Task: estimate the SevenNet-l3i5 (machine-learned potential) result for orthorhombic Ti$_5$TaFe$_6$ (Immm).
Answer: G$_{Hill}$ 50.74 GPa, E$_{VRH}$ 140.2 GPa, Poisson's ratio from the Hill-averaged bulk and shear moduli 0.382, longitudinal wave speed c$_L$ in a polycrystal 5.780 km/s, transverse acoustic velocity v$_T$ in polycrystalline form 2.527 km/s and Debye temperature from elastic constants 359.9 K

Task: estimate the SevenNet-l3i5 (machine-learned potential) result for orthorhombic VIrRhCo (Pmmm).
Answer: G$_{Hill}$ 115.7 GPa, E$_{VRH}$ 299.6 GPa, Poisson's ratio from the Hill-averaged bulk and shear moduli 0.295, longitudinal wave speed c$_L$ in a polycrystal 5.571 km/s, transverse acoustic velocity v$_T$ in polycrystalline form 3.003 km/s and Debye temperature from elastic constants 423.3 K

Task: estimate the PET-OMat-S (machine-learned potential) result for monoclinic Rh$_2$NiSe$_6$ (C2/m).
Answer: G$_{Hill}$ 35.08 GPa, E$_{VRH}$ 92.20 GPa, Poisson's ratio from the Hill-averaged bulk and shear moduli 0.314, longitudinal wave speed c$_L$ in a polycrystal 4.274 km/s, transverse acoustic velocity v$_T$ in polycrystalline form 2.226 km/s and Debye temperature from elastic constants 276.7 K

Q: What does GGA-PBEsol give for rhombohedral RbFeF$_6$ (R-3m) (on the lattice of RbRuF6)?
A: The G$_{Hill}$ is 4.42 GPa, the E$_{VRH}$ is 11.52 GPa, the single-crystal elastic constant C11 is 16.80 GPa, the single-crystal elastic constant C12 is 7.10 GPa, the single-crystal elastic constant C13 is 4.48 GPa and the single-crystal elastic constant C33 is 21.79 GPa.

Q: What does SevenNet-l3i5 (machine-learned potential) give for Y2Ni5Si2 (P4/mmm)?
A: The G$_{Hill}$ is 30.15 GPa, the E$_{VRH}$ is 83.41 GPa, the single-crystal elastic constant C11 is 157.1 GPa, the single-crystal elastic constant C12 is 85.57 GPa, the single-crystal elastic constant C13 is 110.3 GPa and the single-crystal elastic constant C33 is 150.9 GPa.

Task: estimate the GGA-PBEsol result for BaLaFeSnO6 (Pc) (remark: not the ground state).
Answer: G$_{Hill}$ 68.31 GPa, E$_{VRH}$ 178.8 GPa, largest atomic spin magnetic moment 3.862 Bohr magnetons, Poisson's ratio from the Hill-averaged bulk and shear moduli 0.308, longitudinal wave speed c$_L$ in a polycrystal 5.961 km/s and transverse acoustic velocity v$_T$ in polycrystalline form 3.138 km/s

Q: What does PET-OMat-S (machine-learned potential) give for orthorhombic Ba$_2$LaAu (Pmmn)?
A: The G$_{Hill}$ is 7.22 GPa, the E$_{VRH}$ is 18.75 GPa, the Poisson's ratio from the Hill-averaged bulk and shear moduli is 0.298, the longitudinal wave speed c$_L$ in a polycrystal is 2.116 km/s, the transverse acoustic velocity v$_T$ in polycrystalline form is 1.134 km/s and the Debye temperature from elastic constants is 105.9 K.

Task: estimate the SevenNet-0 (machine-learned potential) result for rhombohedral BaCaAsBr (R-3m).
Answer: G$_{Hill}$ 11.73 GPa, E$_{VRH}$ 30.69 GPa, single-crystal elastic constant C11 50.16 GPa, single-crystal elastic constant C12 28.33 GPa, single-crystal elastic constant C13 20.00 GPa and single-crystal elastic constant C33 25.32 GPa

Q: What does PET-OMat-S (machine-learned potential) give for hexagonal Ru$_9$Ni (P-6m2)?
A: The G$_{Hill}$ is 158.8 GPa, the E$_{VRH}$ is 400.9 GPa, the single-crystal elastic constant C11 is 507.6 GPa, the single-crystal elastic constant C12 is 168.0 GPa, the single-crystal elastic constant C13 is 158.1 GPa and the single-crystal elastic constant C33 is 548.0 GPa.

Task: estimate the rVV10 result for rhombohedral COSe (R3m) (on the lattice of COS).
Answer: G$_{Hill}$ 7.83 GPa, E$_{VRH}$ 20.34 GPa, single-crystal elastic constant C11 22.84 GPa, single-crystal elastic constant C12 10.91 GPa and single-crystal elastic constant C13 5.67 GPa

Q: What does PET-OMat-S (machine-learned potential) give for cubic TiNbCo$_6$ (Fm-3m)?
A: The G$_{Hill}$ is 103.2 GPa, the E$_{VRH}$ is 264.1 GPa, the single-crystal elastic constant C11 is 277.8 GPa, the single-crystal elastic constant C12 is 161.7 GPa, the single-crystal elastic constant C44 is 151.5 GPa and the Poisson's ratio from the Hill-averaged bulk and shear moduli is 0.280.

Task: estimate the PET-OMAD-S (machine-learned potential) result for monoclinic Ta$_2$NbW$_2$Si$_4$ (C2/m).
Answer: G$_{Hill}$ 83.13 GPa, E$_{VRH}$ 216.5 GPa, Poisson's ratio from the Hill-averaged bulk and shear moduli 0.302, longitudinal wave speed c$_L$ in a polycrystal 5.111 km/s, transverse acoustic velocity v$_T$ in polycrystalline form 2.722 km/s and Debye temperature from elastic constants 364.1 K

Task: estimate the MACE-MPA-0 (machine-learned potential) result for monoclinic ZnTiGeO$_5$ (C2/c).
Answer: G$_{Hill}$ 57.25 GPa, E$_{VRH}$ 150.4 GPa, Poisson's ratio from the Hill-averaged bulk and shear moduli 0.314, longitudinal wave speed c$_L$ in a polycrystal 6.930 km/s, transverse acoustic velocity v$_T$ in polycrystalline form 3.610 km/s and Debye temperature from elastic constants 517.4 K

Task: estimate the r2SCAN meta-GGA result for monoclinic CaSb$_4$ (P2$_1$/c).
Answer: G$_{Hill}$ 12.57 GPa, E$_{VRH}$ 33.10 GPa, Poisson's ratio from the Hill-averaged bulk and shear moduli 0.317, longitudinal wave speed c$_L$ in a polycrystal 3.132 km/s and transverse acoustic velocity v$_T$ in polycrystalline form 1.621 km/s

Q: What does PET-OMat-S (machine-learned potential) give for Os4FeGa5 (P4/mmm)?
A: The G$_{Hill}$ is 71.55 GPa, the E$_{VRH}$ is 190.4 GPa, the single-crystal elastic constant C11 is 251.2 GPa, the single-crystal elastic constant C12 is 129.3 GPa, the single-crystal elastic constant C13 is 165.8 GPa and the single-crystal elastic constant C33 is 280.7 GPa.

Task: estimate the r2SCAN meta-GGA result for monoclinic CsKLiSb (P2$_1$/m).
Answer: G$_{Hill}$ 7.07 GPa, E$_{VRH}$ 18.15 GPa, Poisson's ratio from the Hill-averaged bulk and shear moduli 0.283, longitudinal wave speed c$_L$ in a polycrystal 2.692 km/s and transverse acoustic velocity v$_T$ in polycrystalline form 1.481 km/s

Q: What does MACE-MPA-0 (machine-learned potential) give for inverse Heusler Mn$_2$CoSi?
A: The G$_{Hill}$ is 109.9 GPa, the E$_{VRH}$ is 271.5 GPa, the single-crystal elastic constant C11 is 261.2 GPa, the single-crystal elastic constant C12 is 125.9 GPa, the single-crystal elastic constant C44 is 152.1 GPa and the Poisson's ratio from the Hill-averaged bulk and shear moduli is 0.235.

Q: What does PET-OMat-S (machine-learned potential) give for orthorhombic VNi$_3$Se$_4$ (Ima2)?
A: The G$_{Hill}$ is 16.14 GPa, the E$_{VRH}$ is 42.54 GPa, the frequency of the highest optical mode at Γ in the computed cell is 329.4 cm⁻¹, the energy relative to the P-43m ordering is 126.4 meV/atom, the Poisson's ratio from the Hill-averaged bulk and shear moduli is 0.318 and the longitudinal wave speed c$_L$ in a polycrystal is 3.213 km/s.

Task: estimate the MACE-MPA-0 (machine-learned potential) result for CuPd4Se (C2/m).
Answer: G$_{Hill}$ 29.07 GPa, E$_{VRH}$ 80.93 GPa, Poisson's ratio from the Hill-averaged bulk and shear moduli 0.392, longitudinal wave speed c$_L$ in a polycrystal 3.994 km/s, transverse acoustic velocity v$_T$ in polycrystalline form 1.683 km/s and Debye temperature from elastic constants 228.1 K

Q: What does EAM (force field) give for Mo2Co5NiAl4 (I4/mmm) (remark: doubtful: it relaxed to a cell whose proportions differ from the given one's by over 8%)?
A: The G$_{Hill}$ is 34.02 GPa, the E$_{VRH}$ is 92.56 GPa, the single-crystal elastic constant C11 is 168.8 GPa, the single-crystal elastic constant C12 is 75.14 GPa, the single-crystal elastic constant C13 is 106.2 GPa and the single-crystal elastic constant C33 is 107.5 GPa.

Task: estimate the PET-OMat-S (machine-learned potential) result for trigonal Ga$_3$PAsSb (P3m1).
Answer: G$_{Hill}$ 33.67 GPa, E$_{VRH}$ 83.93 GPa, single-crystal elastic constant C11 102.4 GPa, single-crystal elastic constant C12 31.11 GPa, single-crystal elastic constant C13 29.11 GPa and single-crystal elastic constant C33 112.8 GPa

Task: estimate the PET-OMat-S (machine-learned potential) result for monoclinic Zn$_2$Si$_2$P$_3$Bi (C2).
Answer: G$_{Hill}$ 41.82 GPa, E$_{VRH}$ 103.9 GPa, Poisson's ratio from the Hill-averaged bulk and shear moduli 0.243, longitudinal wave speed c$_L$ in a polycrystal 5.151 km/s, transverse acoustic velocity v$_T$ in polycrystalline form 3.003 km/s and Debye temperature from elastic constants 354.6 K

Task: estimate the PET-OMat-S (machine-learned potential) result for ScSb (P213).
Answer: G$_{Hill}$ 41.39 GPa, E$_{VRH}$ 103.0 GPa, single-crystal elastic constant C11 133.4 GPa, single-crystal elastic constant C12 33.92 GPa, single-crystal elastic constant C44 36.58 GPa and Poisson's ratio from the Hill-averaged bulk and shear moduli 0.244

Task: estimate the PET-OMat-S (machine-learned potential) result for monoclinic Ti$_2$MnPt$_2$CoAl$_2$ (C2) (remark: not the ground state).
Answer: G$_{Hill}$ 74.11 GPa, E$_{VRH}$ 195.1 GPa, frequency of the highest optical mode at Γ in the computed cell 378.4 cm⁻¹, energy relative to the P-4m2 ordering 3.158 meV/atom, Poisson's ratio from the Hill-averaged bulk and shear moduli 0.317 and longitudinal wave speed c$_L$ in a polycrystal 5.324 km/s

Q: What does PET-OMat-S (machine-learned potential) give for monoclinic In$_4$PAsSb$_2$ (C2)?
A: The G$_{Hill}$ is 22.65 GPa, the E$_{VRH}$ is 57.94 GPa, the frequency of the highest optical mode at Γ in the computed cell is 266.6 cm⁻¹, the energy relative to the P-4m2 ordering is -3.839 meV/atom, the Poisson's ratio from the Hill-averaged bulk and shear moduli is 0.279 and the estimated Vickers hardness (empirical correlation) is 3.420 GPa.

Q: What does r²SCAN+D3(BJ) give for rhombohedral ZnAs$_2$Te (R3m)?
A: The G$_{Hill}$ is 27.09 GPa, the E$_{VRH}$ is 69.04 GPa, the single-crystal elastic constant C11 is 92.41 GPa, the single-crystal elastic constant C12 is 41.92 GPa and the single-crystal elastic constant C13 is 26.72 GPa.

Q: What does MACE-MPA-0 (machine-learned potential) give for tetragonal WOs$_2$Ni (P4/mmm)?
A: The G$_{Hill}$ is 157.0 GPa, the E$_{VRH}$ is 408.6 GPa, the single-crystal elastic constant C11 is 523.9 GPa, the single-crystal elastic constant C12 is 223.3 GPa, the single-crystal elastic constant C13 is 275.6 GPa and the single-crystal elastic constant C33 is 483.6 GPa.

Q: What does PET-OMAD-S (machine-learned potential) give for hexagonal ZrTaAl (P6$_3$/mmc)?
A: The G$_{Hill}$ is 51.76 GPa, the E$_{VRH}$ is 137.0 GPa, the single-crystal elastic constant C11 is 205.5 GPa, the single-crystal elastic constant C12 is 129.4 GPa, the single-crystal elastic constant C13 is 46.70 GPa and the single-crystal elastic constant C33 is 309.3 GPa.

Q: What does MACE-MPA-0 (machine-learned potential) give for monoclinic NiAgCo$_3$ (Cm)?
A: The G$_{Hill}$ is 57.45 GPa, the E$_{VRH}$ is 154.2 GPa, the Poisson's ratio from the Hill-averaged bulk and shear moduli is 0.342, the longitudinal wave speed c$_L$ in a polycrystal is 5.097 km/s, the transverse acoustic velocity v$_T$ in polycrystalline form is 2.500 km/s and the Debye temperature from elastic constants is 361.1 K.

Task: estimate the PET-OMAD-S (machine-learned potential) result for tetragonal Ir$_5$Cu (P4/mmm).
Answer: G$_{Hill}$ 193.4 GPa, E$_{VRH}$ 479.2 GPa, single-crystal elastic constant C11 633.1 GPa, single-crystal elastic constant C12 148.9 GPa, single-crystal elastic constant C13 193.7 GPa and single-crystal elastic constant C33 439.9 GPa

Task: estimate the EAM (force field) result for trigonal FeCo$_4$Pd (P3m1).
Answer: G$_{Hill}$ 52.79 GPa, E$_{VRH}$ 143.2 GPa, single-crystal elastic constant C11 238.0 GPa, single-crystal elastic constant C12 150.7 GPa, single-crystal elastic constant C13 107.8 GPa and single-crystal elastic constant C33 281.6 GPa

Task: estimate the r²SCAN+rVV10 result for VWMoSe6 (P3m1).
Answer: G$_{Hill}$ 31.50 GPa, E$_{VRH}$ 77.47 GPa, single-crystal elastic constant C11 177.4 GPa, single-crystal elastic constant C12 46.02 GPa, single-crystal elastic constant C13 12.95 GPa and single-crystal elastic constant C33 42.14 GPa